Calculated properties

| Formula | Symmetry | System | Method | Remark | Result |
|---|---|---|---|---|---|
| PtLuTe | P4/nmm | - | r2SCAN+rVV10 | - | formation energy -1.16 eV/atom |
| GaTaNi₂ | Fm-3m | - | r²SCAN | - | magnetic moment 0.00 μB/atom |
| ThAs₃N | P2₁/m | - | r²SCAN | - | magnetic moment 0.00 μB/atom |
| LiSbTeO₆ | P312 | - | HSE | - | calculated least direct gap 4.18 eV |
| AlSb:Zn ([Zn] = 10^19.95 cm⁻³, growth temperature 900 °C, anion share 0.6) | - | - | HSE (33% exact exchange) with PBEsol spin-orbit shift | - | acceptor level 0.0337 eV |
| Ru2FeSi | Fm-3m | - | r²SCAN | - | density 9.38 g/cm³; cohesive energy 5.94 eV/atom; states at Fermi level 0.51 per eV per atom |
| cation-first AlGaP₂ on +1.25% strained Si | - | - | GGA-PBEsol | - | size of the barrier's strain 0.879 % |
| BeCa₂F₆ | C2/c | anion: F | r2SCAN+rVV10 | - | energy of hydrolysis to HF 0.43 eV per H₂O |
| Th₂Ge₂Sb | I4/mmm | - | r2SCAN+rVV10 | - | formation energy -0.82 eV/atom |
| CsLiSO4 | Pnma | - | r²SCAN | - | magnetic moment 0.00 μB/atom |
| Tb2TiN2S2 | Cmce | - | r²SCAN | - | mean surface energy of the equilibrium shape 0.59 J/m²; share of the equilibrium shape on its main form of face 60 %; flatness of the equilibrium shape 2.99; elongation of the equilibrium shape 1; sphericity of the equilibrium shape 0.71; formation energy of a 5 nm particle -1.996 eV per atom |
| 4H polytype of SiC containing 10^20.5 Al dopant atoms/cm³ after 1750 °C growth in a 10^0 bar hydrogen ambient with anion share 0.8 followed by annealing at 1675 °C | - | - | r2SCAN | hydrogen from H2 or its compound with the anion, whichever gives it the lower chemical potential | log10 of the holes per cm³ 20.50; log10 of the solubility per cm³ 20.20; supersaturation 0.277 eV |